Computed values

Task: estimate the TASK on r²SCAN geometries result for MgZnO2 in space group Pmc2₁ with 3.12% Si substitution on the Mg sublattice, 6.6×10²⁰ cm⁻³ (ordered alloy, periodic array of neutral dopants, at the undoped r2SCAN lattice, no spin-orbit coupling) (remark: the same calculation in HSE06 missed its lab check).
Answer: rise of the absorption edge (undoped host with as many electrons in rigid bands) 1.032 eV, optical effective mass (undoped host with as many electrons in rigid bands) 0.515 m_e and unscreened plasma energy (undoped host with as many electrons in rigid bands) 1.88 eV

Q: What does DFT-r2SCAN give for Sn at the Mo(110)/TaN(0001) coincidence interface with Ta-terminated WC-type TaN (substituting on the most open Mo site, one solute atom per 1.05 nm², matched at 15:14 surface cells, rotated by 0.4°, TaN strained by 1.4% and -0.7%) (remark: not checked against measurements; an idealized interface, with no sites tried inside the TaN)?
A: The segregation energy from a substitutional site in bulk Mo (negative if bound) is -0.28 eV.

Q: What does r²SCAN on HSE06 geometries give for Zr-site Pb in monoclinic zirconium oxide (charge -1, spin 1/2, about C1 symmetry, nucleus: Zr with 7 O at 2.00 to 2.28 Å, 3.95 Å from the atom with the most spin) (remark: this charge is never the stable one; the isotropic part is numerically unsure by about 3 MHz; the isotropic part lacks core polarization; in a test radical the isotropic part was over 25% off the all-electron value)?
A: The isotropic ⁹¹Zr hyperfine coupling a is -2.70 MHz.

Task: estimate the HSE06 ΔSCF on r²SCAN geometries result for a Ga atom (neighbours O at 1.89, 1.90, 1.92 and 1.92 Å; H at 1.74 Å; nearest metal In at 2.97 Å; 1.74 Å from the defect) at interstitial H (charge -1; as H on metal; nearest metals Ga at 1.7 Å, In at 1.9 Å, Ga at 2.9 Å, Ga at 3.0 Å and In at 3.5 Å) in amorphous InGaO_x (In/Ga = 1/1) (remark: not checked against measurements; a learned potential made the glass; usually not the lowest form at this charge; without the cell's charged background, about 0.2 eV higher per unit of positive charge).
Answer: core-level Ga 2p binding-energy shift (relative to its element's mean in the defect-free film) -0.67 eV

Q: What does PBEsol on r²SCAN+rVV10 geometries give for a shorted metal-ferroelectric-metal structure of Pca2_1 Hf0.5Zr0.5O2(001) with O-terminated IrO2(100) as top and bottom electrodes (8 cation planes thick, ordered alloy, rutile IrO2 strained to fit the film, abrupt single-domain model, polarization counted from cubic fluorite, with 1/2 O removed for each outermost cation at its top interface, polarized toward the top interface) (remark: not checked against measurements; an electrode reconstructed; the film became distorted at an interface; the reference film became distorted at an interface)?
A: The shift of the top interface's electron barrier from the stoichiometric interface's is -0.01 eV.

Task: estimate the HSE06 at r²SCAN's lattice result for Cl on C's site in 4H-SiC in P63mc (4H polytype, charge 0, Cs symmetry).
Answer: mean distance from Cl to 2 Si neighbours (for the defect's Cl) 2.220 Å

Q: What does DFT-r2SCAN give for an added Ga atom in ZrSi2 in Cmcm (having taken the site of one Si, which it pushed off)?
A: The Bader charge of Ga is -0.28 e, the magnetic moment of Ga is 0 μB, the relaxation volume is 16.5 Å³, the shortest Ga-Si distance is 2.35 Å and the shortest Ga-Zr distance is 2.66 Å.

Task: estimate the BEEF-vdW on rescaled rev-vdW-DF2 geometries result for H in place of one Si atom in the top plane of the Mo/Si-terminated tetragonal MoSi2(110) surface (H sits at the side of the vacancy, whose formation is included) (remark: the same calculation in rev-vdW-DF2 missed its lab check on pure metals).
Answer: substitution energy (H taken from gaseous ½ H2, Si returned to solid Si) 0.96 eV and segregation energy (from the like site 4.5 Å deep, negative if this site is favored) -1.54 eV

Q: What does r²SCAN+rVV10 on rescaled rev-vdW-DF2 geometries give for Nb substituting for one Si atom at a depth of 4.2 Å in Si-terminated RhSi(011) (MnP structure) (axes b < a < c) (remark: the same calculation in rev-vdW-DF2 missed its lab check on pure metals; a whole plane shifted sideways, so it may depend on the slab's size)?
A: The substitution energy (Nb taken from solid Nb, Si returned to solid Si) is 2.30 eV.

Q: What does r²SCAN+rVV10 give for an unsupported (111) nanosheet of 5 cation layers taken from the cubic P-43m polymorph of HfO2 (with 4 H2O taken up on each face per 44 Å² cell) (remark: not checked against measurements; the film left that phase as it relaxed, and what it became depends on the search; some molecules are loosely bound and turn easily; sensitive to the arrangement of H)?
A: The change from the bulk in the spacing between cation layers 1 and 2 (counted from the face with the higher vacuum level) is 1.5 %, the change from the bulk in the spacing between cation layers 2 and 3 (counted from the face with the higher vacuum level) is 1.8 %, the change from the bulk in the spacing between cation layers 3 and 4 (counted from the face with the higher vacuum level) is 1.9 % and the change from the bulk in the spacing between cation layers 4 and 5 (counted from the face with the higher vacuum level) is 2.1 %.

Q: What does r²SCAN ΔSCF give for In-site Mo neighboring an O self-interstitial in c-indium sesquioxide (charge +3, on the In site with 6 O at 2.13 to 2.23 Å, atom: In with 6 O at 2.08 to 2.41 Å, 3.3 Å from the defect) (remark: such values missed their lab check, which had only other elements)?
A: The core-level In 3d binding-energy shift (relative to the same site in the perfect crystal) is 1.26 eV, the core-level In 3d binding-energy shift (relative to the mean over In's sites in the perfect crystal) is 1.27 eV, the initial-state part of the In 3d shift (relative to the same site in the perfect crystal) is 1.30 eV and the final-state (screening) part of the In 3d shift (relative to the same site in the perfect crystal) is -0.04 eV.

Task: estimate the rev-vdW-DF2 result for an ordered monolayer of the alkyne C20H38 (Si-H* + R-C≡CH → Si-CH=CHR*, R = octadecyl) on Si(110) with every atop Si site capped by one H atom (remark: this kind of calculation missed its lab check).
Answer: packing density with the lowest energy per molecule (out of 3.19 and 4.79) 3.19 molecules/nm²